transition state of the gas-phase abstraction Ni(tmeda)Cl2 + SiH3 → Ni(tmeda)Cl + SiH3Cl, doublet path; tmeda: tetramethylethylenediamine | ωB97X-V | magnitude of the imaginary wavenumber: 96 cm⁻¹ | additional inter-reactant Ni–Si bond distance: 2.48 angstrom | Mayer bond order (MBO) of the additional Ni–Si bond linking the reactants: 0.43 | Hirshfeld charge of the first reactant fragment: -0.04 e | fragment spin population of reactant 1: 1.06
nitrogen substituting for oxygen in amorphous InGaZnO4 generated with a cooling rate of 270 K/ps, at an O site originally bonded to Zn at 1.87 Å, Zn at 1.98 Å, In at 2.08 Å, In at 2.22 Å | r2SCAN meta-GGA (remark: a learned potential made the glass; not checked against measurements, and a related check on crystals missed; one site in one model; includes a lasting rearrangement of the glass) | ε(+1/−1) − E_v: 0.81 eV
the gas-phase reaction HfHCl3 → HfCl3 + H | ωB97M(2)//PBE0-D3(BJ) (remark: not checked against measurements) | BDE_298: 316.8 kJ/mol
Mo(321) with adsorbed MoOBr4 | detailed balance with unit sticking on rev-vdW-DF2 (remark: this method missed its lab check on binding energies; some starts fell apart, so it may be short-lived) | log10 k_des(200 °C) in s⁻¹: -52.1 | log10 k_des(300 °C) in s⁻¹: -40.0 | log10 k_des(400 °C) in s⁻¹: -31.5
wurtzite ZnO in P63mc | r2SCAN+rVV10//rev-vdW-DF2 (remark: not checked against measurements; has imaginary modes) | harmonic formation enthalpy at 298 K relative to solid Zn and gaseous O2 at 1 bar: -1.663 eV per atom
an adlayer of C6H6 on Si/Ti-terminated C54-TiSi2(131) (axes a < b < c), 1.84 nm² cell | optB88-vdW//rev-vdW-DF2 (remark: not checked against measurements) | mean energy of adsorption per adsorbed species at 0.5 nm⁻² (more negative = stronger binding, zero = unbound): -1.43 eV | mean energy of adsorption per adsorbed species at 1.1 nm⁻² (more negative = stronger binding, zero = unbound): -1.41 eV | mean energy of adsorption per adsorbed species at 1.6 nm⁻² (more negative = stronger binding, zero = unbound): -1.23 eV | mean energy of adsorption per adsorbed species at 2.2 nm⁻² (more negative = stronger binding, zero = unbound): -1.12 eV | mean energy of adsorption per adsorbed species at 2.7 nm⁻² (more negative = stronger binding, zero = unbound): -1.05 eV
Pt(acac)2–purge–SiH4–purge sequence for thermal ALD of PtSi on the Si-terminated PtSi(011) substrate (lattice constants b < a < c), doses: 10 Pa for 2 s then 100 Pa for 10 s, with 5 s purges, acac: acetylacetonate | a mean-field microkinetic model on rev-vdW-DF2 (worse than guessing on published processes) (remark: this model missed its lab check; the model has no sink for the precursor's carbon, so any that stays limits growth; saturation is unsure, as dense layers rebuild the surface; no growth of PtSi, with solid SiO2 favoured; that may be false, as this functional puts deposition too far uphill) | net per-cycle Pt growth at 100 °C: 0.00 atoms/nm² | net per-cycle Si growth at 100 °C: 0.00 atoms/nm² | net per-cycle Pt growth at 200 °C: 0.00 atoms/nm² | net per-cycle Si growth at 200 °C: 0.00 atoms/nm² | net per-cycle Pt growth at 300 °C: 0.00 atoms/nm² | net per-cycle Si growth at 300 °C: 0.00 atoms/nm²
amorphous SiO2 surface bearing 4.1 OH groups per nm², reaction O-H* + Hf(MeCp)2Me(OMe) → O-Hf(MeCp)2(OMe)* + CH4 (Hf(MeCp)2Me(OMe) = methoxo(methyl)bis(methylcyclopentadienyl)hafnium) at a full inhibitor layer of butylphosphonic acid (bound by BuPO3H2 + OH* → PC4H10O3* + H2O; 3.4 per nm²), 1.45 nm² cell | optB88-vdW//r2SCAN+rVV10 (remark: not checked against measurements; from a constrained structure, not a true saddle; one patch of a glass that a learned potential made; the slab has a lower form) | transition-state energy relative to the separated reactants: 3.39 eV | activation barrier from the adsorbed state: 4.74 eV | transition-state destabilization by the inhibitor (positive if raised), inhibited minus uninhibited surface at their respective best sites: 4.45 eV
gaseous SnH2(PH3), name: dihydrido(phosphine)tin | r2SCAN-D4//ωB97X-D3(BJ) (remark: not checked against measurements) | IE_v: 7.93 eV | adiabatic ionization energy (AIE): 7.43 eV | adiabatic EA with the anion optimized to a complex of weakly interacting fragments: 0.73 eV | VDE of the anionic complex of weakly interacting fragments: 1.48 eV
amorphous 1:2:1 indium-gallium-zinc oxide, O atom (bonded to 1 In, 1 Ga and 1 Zn; 2.87 Å from the defect) at an O vacancy holding one H (charge -1; as H on metal; the missing O was bonded to 1 In and 2 Ga; nearest metals In at 1.6 Å, Ga at 1.7 Å, Ga at 2.0 Å, Zn at 3.4 Å and In at 3.8 Å) | r2SCAN meta-GGA (remark: such values missed their lab check; a learned potential made the glass; metals trap two of the electrons, and in HSE06 such forms are almost never as stable as charge +1) | nuclear quadrupole coupling constant C_Q of ¹⁷O: 6.10 MHz | quadrupole asymmetry parameter η: 0.27
slab model of the orthorhombic Pca21 Hf0.5Zr0.5O2 (011) surface (free-standing, 8 cation layers), polar axis c, Hf and Zr in alternate planes, with 3 × (O replaced by NH) on each face per 37 Å² cell | LDA on r2SCAN+rVV10 geometries (remark: not checked against measurements; includes the effect of the field from its faces' net charge; it may have no barrier to the lower form; rough, as the bare film leaves this phase; only metastable) | substitution energy relative to the clean slab, per O replaced by NH, with NH3 as reactant and H2O as by-product (negative if exothermic): 1.214 eV
isolated neutral Fe–Co atom pair, lowest electronic state found, classical scattering by the repulsive part of the potential, Fe striking Co at rest, by laboratory energy | scalar-relativistic r2SCAN (remark: not checked against measurements) | stopping cross section due to elastic nuclear collisions at 195 eV: 288 eV Å² | stopping cross section due to elastic nuclear collisions at 584 eV: 548 eV Å² | stopping cross section due to elastic nuclear collisions at 1948 eV: 1000 eV Å² | stopping cross section due to elastic nuclear collisions at 5843 eV: 1610 eV Å²
bilayer of a-Al2O3 on top of a-InGaZnO4, mean line of the regular Ga atoms inside the amorphous InGaZnO4 in a stack | r2SCAN ΔSCF on HSE06 geometries (remark: one small model of the interface) | Ga 2p binding-energy shift from gaseous GaCl3, with the solid referenced to the VBM of amorphous InGaZnO4 and the gas to the vacuum level: -10.37 eV
bare tungsten(110), full inhibitor layer of HCOOH (bound by HCOOH → CHO2* + ½ H2), 1.48 nm² cell, 7.4 molecules per nm² | r2SCAN+rVV10 (remark: the full layer is bonded otherwise than a lone molecule) | largest gap diameter with the least tightly bound molecule missing: 2.2 angstrom | van der Waals surface coverage: 0.95 | maximum opening diameter: 0.5 angstrom | mean molecular height above the surface, measured to the topmost atom: 3.8 angstrom
isolated Ni_ad on θ-TaN(0001) (clean, Ta termination) | transition-state theory on r2SCAN+rVV10 with rev-vdW-DF2's prefactor (remark: this method missed its lab check on barriers; the program warned about an electronic state; the slab's magnetism may be an artefact) | hopping rate per path in the easiest direction at 25 °C: 7e+07 s⁻¹ | hopping rate per path in the easiest direction at 100 °C: 5.9e+08 s⁻¹ | hopping rate per path in the easiest direction at 250 °C: 6.8e+09 s⁻¹ | hopping rate per path in the easiest direction at 400 °C: 2.6e+10 s⁻¹
β-Si3N4, Si-site Cr (CrSi), net spin 1 μB at charge +1 and 2 μB at charge 0 | DD-r2SCAN (remark: such barriers missed their lab check, and real ones can be far lower) | Marcus hole-capture barrier, q = 0: 0.00 eV
L12 Al3Sc, Sc-site Sb (SbSc) | DFT (PBEsol) (remark: not checked against measurements) | Ω_rel: 11.2 Å3 | biaxial strain coefficient of the formation energy, (001) plane, tensile strain positive: -100 meV/% | formation energy change per unit tensile strain under [100] uniaxial stress: -41 meV/%
the gas-phase dissociation AsN → As + N, parent molecule: arsenic mononitride | r2SCAN-D4//ωB97X-D3(BJ) (remark: not checked against measurements) | bond dissociation energy D_0: 4.62 eV
hydroxylated α-Al2O3(0001) slab carrying 15.3 bridging OH groups per square nanometer of surface, Cl atom (in CH3AlCl; bonded to Al; accepting an H bond from O) of the adsorbed product of the step O-H* + AlMe2Cl → O-AlMeCl* + CH4, coverage 0.73 per nm² | HSE06 ΔSCF on r2SCAN+rVV10 geometries (remark: its lab check passed, but had no case like this; the product may have lower forms) | binding energy E_b of the chlorine 2p3/2 level with respect to the vacuum level of the surface without adsorbates (calibrated to one measured line): 201.96 eV
surface-bound HN(CH3)2 on silicon-terminated Mo3Si(110) | detailed balance with unit sticking on r2SCAN+rVV10//rev-vdW-DF2 (remark: the same calculation in rev-vdW-DF2 missed its lab check on binding energies) | log10 k_des(200 °C) in s⁻¹: 4.5 | log10 k_des(300 °C) in s⁻¹: 6.7 | log10 k_des(400 °C) in s⁻¹: 8.2
oxidation of the Si–Ge bond in Si(GeH3)(OH)2-GeH3 (a cluster model of SiGe) by aqueous H2O2 in the presence of F⁻, 3 further explicit waters, etchant at 1 mol/L, its parts already together, multistep oxidation | B3LYP-D4/C-PCM (remark: this method missed its lab check; ωB97M-V's barriers for Ge and SiGe are far above those from measured etch rates) | free energy rise between the two structures that determine the ωB97M-V barrier (25 °C): 32.3 kJ/mol
isolated neutral Fe–Os atom pair, lowest electronic state found, spin-unrestricted | scalar-relativistic LDA (remark: unlike r2SCAN's) | net unpaired electron count at an internuclear distance of 0.6 Å: 2 | net unpaired electron count at an internuclear distance of 1.6 Å: 2
amorphous In-Ga-Zn oxide (In:Ga:Zn = 5:1:3), Zn atom (bonded to 4 O; 3.70 Å from the defect) at an O vacancy (charge +2; the missing O was bonded to 4 In; nearest metals In at 2.1 Å, In at 2.4 Å, In at 2.5 Å, In at 2.6 Å and Zn at 3.7 Å) | HSE06 on r2SCAN geometries (remark: such values missed their lab check; a learned potential made the glass) | QCC C_Q for Zn-67: 20.7 MHz
amorphous In-Zn oxide (In:Zn = 1:3), In atom (with a share of the trapped electrons; neighbours O at 2.14, 2.19 and 2.20 Å; nearest metal Zn at 2.86 Å; 1.7 Å from the defect) at an O vacancy (charge 0; the missing O was bonded to 1 In and 3 Zn; nearest metals In at 1.7 Å, Zn at 1.8 Å, Zn at 1.9 Å, Zn at 2.3 Å and Zn at 3.4 Å) | LAK on r2SCAN geometries (remark: such values missed their lab check, which had only other elements; a learned potential made the glass) | ¹¹⁵In nuclear quadrupole coupling constant (C_Q): -288 MHz | quadrupole asymmetry parameter η: 0.07
the reaction Ru(acac)2(CO)2* → Ru(CH3C(O)CHC(CH2)O)(acac)(CO)2* + H* on Ru(10-15), acac: acetylacetonate | optB88-vdW//rev-vdW-DF2 (remark: the same calculation in rev-vdW-DF2 missed its lab check) | activation energy from the adsorbed reactant: 0.37 eV | transition-state energy referenced to the vapour-phase reactant: -2.97 eV
Ir(111) with adsorbed AlH2 | optB88-vdW//rev-vdW-DF2 (remark: the same calculation in rev-vdW-DF2 missed its lab check; a bond is so stretched that an adsorbate may be little more than its pieces) | reaction energy for formation from Al(s) and H2(g): -2.36 eV
an interstitial O2 molecule in amorphous Ga-Zn oxide (Ga:Zn = 5:1), at a site beside a void where it rests at charge 0 as a triplet O2 molecule, with O bonded to no metal, and O bonded to no metal | HISS (remark: a learned potential made the glass; not checked against measurements, and a related check on crystals missed; one site in one model) | E_c − ε(0/−2): 1.20 eV | E_c − ε(0/−1): 1.46 eV | E_c − ε(−1/−2): 0.95 eV
fully oxygen-covered TiN(111), with the O adatoms extending the N sublattice and a third of them carrying H, Xe atom (no bond to the surface) of reacted XeF2 (split into Xe (with no bond to the surface) and 2 × F (on Ti)), coverage 1.08 per nm² | PBEsol ΔSCF on r2SCAN+rVV10 geometries (remark: its lab check passed, but had no case like this; an idealized termination; other products may be lower; the hole is probably overscreened in this small cell) | Xe 3d5/2 core-level binding energy (CLBE, Fermi-level reference, aligned to one measured peak): 671.32 eV
O atom loss from gaseous MnOBr to form MnBr | r2SCAN-D4//ωB97X-D3(BJ) (remark: not checked against measurements) | bond dissociation energy D_0: 4.25 eV
clean Si0.75Ge0.25(001)-2×1, band of the rock of SiH3 bonded to Si (mixed with the motion of the slab's own bonds; 2 modes per cell) at the reacting site after the step SiH4(g) → SiH3* + H* (at the two atoms of one dimer (bare Si and bare Si)), 2.4 nm² cell | r2SCAN+rVV10 (remark: the product may have lower forms) | harmonic wavenumber of the lowest mode in the band: 517 cm⁻¹ | highest harmonic normal-mode frequency within the band: 522 cm⁻¹
RhSi in Pnma, (201) surface, outer planes as cut: Si/Rh/RhSi/RhSi at depths of 0.0/0.3/0.6/1.6 Å, axes: 5.6 × 3.1 × 6.4 Å | rev-vdW-DF2 (remark: not checked against measurements) | surface energy: 2.54 J/m²
dissociative (e, 2e) ionisation of an isolated Mo(allyl) molecule into a singly charged molybdenum cation and neutral allyl | r2SCAN-D4//ωB97X-D3(BJ) (remark: not checked against measurements) | 0 K thermochemical threshold energy: 9.05 eV